## BaSrY₂₆Zn₅S₂₃ (P4/mmm)
DFT-r2SCAN results
ρ: 4.77 g/cc
ΔE vs. competing phases: 39 meV/atom
cohesive energy of the solid: 5.24 eV per atom
total density of states (TDOS) at EF: 0.34 per eV per atom

## Mg₆B₁₄O₂₅(PO₄)Cl (F23)
DFT-r2SCAN results
ρ: 2.99 g/cc
cohesive energy of the solid: 6.30 eV per atom

## Nd₂B₂C₂TeSe (Aea2)
r2SCAN+rVV10 results
ρ: 6.55 g/cc
ΔE vs. competing phases: 87 meV/atom
total density of states (TDOS) at EF: 0.05 per eV per atom

## SiNCl (Pca21)
r2SCAN+rVV10 results
ρ: 2.48 g/cc
ΔE vs. competing phases: -14 meV/atom
cohesive energy of the solid: 5.05 eV per atom

## Sc₅Bi₄Te (I4/m)
r2SCAN+rVV10 results
ρ: 7.46 g/cc
ΔE vs. competing phases: 4 meV/atom
cohesive energy of the solid: 4.34 eV per atom
total density of states (TDOS) at EF: 0.29 per eV per atom

## PdZn₂ (P6₂22)
DFT-r2SCAN results
ρ: 9.36 g/cc
cohesive energy of the solid: 2.77 eV per atom
total density of states (TDOS) at EF: 0.312 per eV per atom

## Y₁₄Ag₂IrO₁₄I₁₉ (P-1)
DFT-r2SCAN results
ρ: 5.34 g/cc
cohesive energy of the solid: 5.20 eV per atom

## Al₂TeO₆ (Pbcn)
DFT-r2SCAN results
ρ: 5.40 g/cc
ΔE vs. competing phases: 35 meV/atom
cohesive energy of the solid: 5.29 eV per atom

## CrFe₂Pt₄ (I4/mmm)
DFT-r2SCAN results
ρ: 15.59 g/cc
ΔE vs. competing phases: 45 meV/atom
cohesive energy of the solid: 5.40 eV per atom
total density of states (TDOS) at EF: 0.57 per eV per atom

## Ca3La2Sb3O14 (C2/m)
DFT-r2SCAN results
ρ: 5.44 g/cc
ΔE vs. competing phases: 47 meV/atom
cohesive energy of the solid: 5.39 eV per atom
total density of states (TDOS) at EF: 0.29 per eV per atom

## Li₄Bi₂WO₁₀ (Pc)
r2SCAN+U results
ρ: 6.59 g/cc
ΔE vs. competing phases: 59 meV/atom

## Y₆TaO₁₂ (R-3)
DFT-r2SCAN results
ρ: 5.85 g/cc
ΔE vs. competing phases: 25 meV/atom
cohesive energy of the solid: 7.17 eV per atom
total density of states (TDOS) at EF: 0.45 per eV per atom

## Cu₆Al₁₉Se₃₂ (Cm)
DFT-r2SCAN results
ρ: 4.23 g/cc
ΔE vs. competing phases: 13 meV/atom
cohesive energy of the solid: 3.90 eV per atom
total density of states (TDOS) at EF: 0.15 per eV per atom

## Zr₃In (Cmcm)
DFT-r2SCAN results
ρ: 6.91 g/cc
ΔE vs. competing phases: 141 meV/atom
cohesive energy of the solid: 5.02 eV per atom
total density of states (TDOS) at EF: 1.02 per eV per atom

## Cu₈Cd₁₅ZnIn₇BS₃₂ (P1)
r2SCANh results
ρ: 4.73 g/cc
ΔE vs. competing phases: 31 meV/atom

## GdSn₂TaV₈O₂₈ (P2₁)
DFT-r2SCAN results
ρ: 3.48 g/cc
ΔE vs. competing phases: 12 meV/atom
cohesive energy of the solid: 5.94 eV per atom

## LiZr₂TaC₂S₂ (R-3m)
DFT-r2SCAN results
ρ: 6.61 g/cc
cohesive energy of the solid: 6.58 eV per atom
total density of states (TDOS) at EF: 0.154 per eV per atom

## Mg₂CdBe₂Te₅ (Cc)
r2SCAN+rVV10 results
ρ: 4.72 g/cc
ΔE vs. competing phases: 35 meV/atom
cohesive energy of the solid: 3.19 eV per atom

## Ba₃La₂Si₃O₁₂ (Ia-3d)
DFT-r2SCAN results
ρ: 5.20 g/cc
ΔE vs. competing phases: 118 meV/atom
cohesive energy of the solid: 6.39 eV per atom

## SnGeTe2 (R3m)
r2SCAN+rVV10 results
ρ: 6.25 g/cc
ΔE vs. competing phases: 29 meV/atom
cohesive energy of the solid: 3.26 eV per atom

## TiCoGa₅ (I4/mmm)
DFT-r2SCAN results
ρ: 7.16 g/cc
ΔE vs. competing phases: 23 meV/atom
cohesive energy of the solid: 3.67 eV per atom
total density of states (TDOS) at EF: 0.38 per eV per atom

## RbLiO2 (P21/c)
DFT-r2SCAN results
ρ: 3.52 g/cc
ΔE vs. competing phases: 50 meV/atom
cohesive energy of the solid: 3.33 eV per atom

## CdSiP2 (Pna21)
DFT-r2SCAN results
ρ: 3.94 g/cc
ΔE vs. competing phases: -111 meV/atom
cohesive energy of the solid: 3.41 eV per atom
observed: CdSiP2 (chalcopyrite, I-42d): density 4 g/cm³

## ScZr3Mn2Al6 (P3m1)
DFT-r2SCAN results
ρ: 4.66 g/cc
ΔE vs. competing phases: 4 meV/atom
cohesive energy of the solid: 4.62 eV per atom
total density of states (TDOS) at EF: 0.46 per eV per atom

## Zn₁₅InGe₁₅BiSb₃₂ (P1)
HSEsol results
ρ: 5.71 g/cc

## LaNiSn2 (Cmcm)
DFT-r2SCAN results
ρ: 7.67 g/cc
ΔE vs. competing phases: -25 meV/atom
cohesive energy of the solid: 4.47 eV per atom
total density of states (TDOS) at EF: 0.47 per eV per atom

## BaGa₂Te₂Se₂ (Cccm)
r2SCAN+rVV10 results
ρ: 5.09 g/cc
ΔE vs. competing phases: 19 meV/atom
cohesive energy of the solid: 3.76 eV per atom

## KB₅C (P3₁)
r2SCAN+rVV10 results
ρ: 2.51 g/cc
ΔE vs. competing phases: 20 meV/atom
cohesive energy of the solid: 5.91 eV per atom

## Mg₃ZnO₄ (Cmmm)
DFT-r2SCAN results
ρ: 4.46 g/cc
ΔE vs. competing phases: 22 meV/atom
cohesive energy of the solid: 4.86 eV per atom

## Na₂TiTeO₆ (R3)
DFT-r2SCAN results
ρ: 4.26 g/cc
ΔE vs. competing phases: -41 meV/atom
cohesive energy of the solid: 4.74 eV per atom

## EuSn₂₂WO₄₈ (Cmm2)
DFT-r2SCAN results
ρ: 6.98 g/cc
ΔE vs. competing phases: 33 meV/atom
cohesive energy of the solid: 4.95 eV per atom
total density of states (TDOS) at EF: 0.08 per eV per atom

## RbNbO2 (P63/mmc)
DFT-r2SCAN results
ρ: 6.43 g/cc
ΔE vs. competing phases: 131 meV/atom
cohesive energy of the solid: 5.40 eV per atom